Calculated properties

Within RPBE, the (010) surface plane of In3O2Y7 in Cmmm is found to have a nitrogen adsorption energy calculated with the RPBE functional of -1.04 eV.